## cyclo[CH(O)CHCH₂CH₂CHCH]* → chd* + O* on Ir(211), chd: 1,3-cyclohexadiene
r²SCAN+rVV10//rev-vdW-DF2 results
remark: the same calculation in rev-vdW-DF2 missed its lab check
activation barrier from the adsorbed reactant: 0.89 eV

## perfect crystal of fcc Cu, 0 K tensile loading normal to (210), laterally clamped and unsheared, slip excluded by the minimal cell, tension-positive convention
DFT (r2SCAN) results
normal stress (at 18% strain): 20.5 GPa
normal stress (at 21% strain): 21.4 GPa
normal stress (at 24% strain): 22.1 GPa
normal stress (at 27% strain): 22.5 GPa
normal stress (at 30% strain): 22.7 GPa
normal stress (at 30.75% strain): 22.7 GPa

## gaseous RuBr2(CO)2, name: dibromodicarbonylruthenium
CCSD(T)//ωB97X-D3(BJ) results
remark: not checked against measurements
vertical ionization energy: 9.19 eV
vertical electron affinity: 2.19 eV
adiabatic electron affinity: 3.25 eV
anion vertical detachment energy: 4.56 eV

## e + Co(OH)₂ → OH + Co(OH)+ + 2e (dissociative ionization, gas phase)
B2GP-PLYP-D3(BJ)//ωB97X-D3(BJ) results
remark: not checked against measurements
thermochemical threshold energy at 0 K: 12.32 eV

## bare hexagonal La2O3(0001), Hf atom (in C6H18HfN3; bonded to 3 N, and to 2 O of the surface) of the adsorbed product of the step Hf(NMe2)4 → Hf(NMe2)3* + NMe2*, coverage 0.83 per nm²
PBEsol ΔSCF on r²SCAN+rVV10 geometries results
remark: not checked against measurements; the product may have lower forms; a little less sure, as it converged slowly; less sure for a transition metal in a compound
core-level Hf 4f7/2 binding-energy shift (relative to Hf bonded to 4 N in gaseous Hf(NMe2)4): -0.95 eV

## O-covered Mo(110) (0.50 ML, threefold sites, 2×1), C atom (in C6H6Mo; bonded to H, 2 C and Mo; one of 6 alike) of reacted Mo(C6H6)2 (split into C6H6Mo (on Mo and O) and C6H6 (with no bond to the surface)), 0.89 nm⁻² coverage
r²SCAN ΔSCF on r²SCAN+rVV10 geometries results
remark: its lab check passed, but had no case like this; other products may be lower
core-level C 1s binding energy (from the Fermi level, calibrated to one measured line): 284.66 eV

## amorphous Ta₂O₅ with 4.7 OH/nm², reaction [C6H5N]H* + Ru(EtCp)2 → [C6H5N]Ru(EtCp)* + EtCpH (Ru(EtCp)2 = bis(ethylcyclopentadienyl)ruthenium) at a full inhibitor layer of aniline (bound by aniline + OH* → C6H6N* + H2O; 3.9 per nm²), less one molecule per cell,, lateral cell area: 1.27 nm²
r²SCAN+rVV10 results
remark: not checked against measurements; one patch of a glass that a learned potential made; the slab has a lower form
transition-state energy (relative to the separated reactants): 1.96 eV
reaction energy (from the separated reactants to the adsorbed products): 1.13 eV
reaction energy (from the separated reactants to the separated products): 2.26 eV

## the Pd3Si-terminated Fe2P-type Pd2Si(0001) / 4 atomic planes of hcp Ru(0001) / Pd3Si-terminated Fe2P-type Pd2Si(0001) junction, listed from the bottom up, matched at 3:19:3 surface cells, strained by up to 3.3%, each crystal's close-packed rows turned from the last one's by 3° then 3°, the two leads aligned
DFT (r2SCAN) results
remark: an idealized interface; a lower structure may exist
interlayer spacing (between the Ru and the upper Pd2Si): 2.32 Å
shortest Ru-Si distance (between the Ru and the upper Pd2Si): 2.38 Å
shortest Ru-Pd distance (between the Ru and the upper Pd2Si): 2.67 Å

## gas-phase dissociation GaCl2(NEtMe) → GaCl(NEtMe) + Cl
PBE0-D3(BJ)//ωB97X-D3(BJ) results
remark: not checked against measurements
bond dissociation energy at 0 K: 4.28 eV

## two-atom system of uncharged Sc and Ir in free space, collision: head-on, energy: CM frame, electronic state: lowest found
scalar-relativistic MP2 results
remark: not checked against measurements; lacks spin-orbit coupling, which matters here; far from CCSD(T), as second order isn't enough
distance of closest approach (at 1 eV): 1.525 Å
distance of closest approach (at 3 eV): 1.492 Å
distance of closest approach (at 10 eV): 1.406 Å

## non-crystalline In–Ga–Zn oxide with [In]:[Ga]:[Zn] = 1:1:4, Zn atom (bonded to 5 O at 1.96 to 2.44 Å), non-defective cell, melt-quench realization 2
DFT (r2SCAN) results
remark: such values missed their lab check; a learned potential made the glass
quadrupole coupling C_Q of ⁶⁷Zn: 25.2 MHz
field-gradient asymmetry η: 0.62

## gas-phase reaction Ti(NEtMe)4 + H2S → Ti(NEtMe)3(SH) + HNEtMe
PBE0-D3(BJ) results
remark: not checked against measurements; a lower saddle may have been missed; the barrier from the reactants' complex may be much higher
activation enthalpy at 298 K (one step, from separated reactants): -5.4 kJ/mol
activation entropy at 298 K and 1 bar (one step, from separated reactants): -168 J/(mol K)

## amorphous hydrogenated silicon nitride (SiN:H) with 20 atomic percent hydrogen (simulation cell Si₄₄N₆₂H₂₆), reaction Si-H + NH3 → Si-NH2 + H2 of one molecule with one Si-H bond, site-averaged over 3 representative bonds
r²SCAN+rVV10 results
remark: barely checked against measurements; the glass is a bond-switching model; probably about 0.2 eV too low, to judge by coupled cluster on molecules; at some sites it includes a lasting rearrangement of the glass
transition-state energy (relative to the free gas and the empty glass): 1.84 eV

## two-atom system of uncharged Cu and Sr in free space, lowest electronic state identified
scalar-relativistic r²SCAN results
highest occupied orbital energy (1.2 Å apart): -2.67 eV
highest occupied orbital energy (1.3 Å apart): -2.65 eV
highest occupied orbital energy (1.4 Å apart): -2.60 eV
highest occupied orbital energy (1.5 Å apart): -2.53 eV
highest occupied orbital energy (1.6 Å apart): -2.43 eV
highest occupied orbital energy (1.8 Å apart): -2.99 eV

## two-atom system of uncharged Ne and Zr in free space, collision: head-on, energy: CM frame, electronic state: lowest found
scalar-relativistic PBE0 results
remark: not checked against measurements
distance of closest approach (at 1000 eV): 0.4672 Å
distance of closest approach (at 3000 eV): 0.3051 Å

## polar o-HfO₂ with 6.25% of the cations replaced by Ce, film constrained in plane to the (111) net of the polar phase, biaxially strained by +3%, own lowest-energy orientation, alloy modeled by one Hf₃₀Ce₂O₆₄ SQS
r²SCAN+rVV10 results
effective coordination number of Ce: 6.6
mean bond length of Ce: 2.274 Å
effective coordination number of Hf: 6.5
mean bond length of Hf: 2.143 Å
effective coordination number of O: 3.3
mean bond length of O: 2.150 Å